Task: estimate the r2SCAN result for a F–vacancy defect pair (F$_\text{O}$–V$_\text{O}$) in monoclinic hafnium oxide in P2$_1$/c (charge +1, on the O site with 4 Hf at 2.14 to 2.25 Å and the O site with 3 Hf at 2.04 to 2.14 Å).
Answer: Q_Hf (Bader, single atom at r = 3.6 Å from the defect centre) 2.66 e, Q_O (Bader, single atom at r = 3.8 Å from the defect centre) -1.35 e, Q_O (Bader, single atom at r = 3.9 Å from the defect centre) -1.31 e, Q_O (Bader, single atom at r = 4.6 Å from the defect centre) -1.34 e and Q_O (Bader, single atom at r = 5.5 Å from the defect centre) -1.34 e

Task: estimate the rev-vdW-DF2 result for the reaction CCHCH2CCCHCHC* → CCHCH2CC* + CHCHC* on Ru(0001) (remark: this method missed its lab check).
Answer: forward activation barrier from the adsorbed reactant 1.14 eV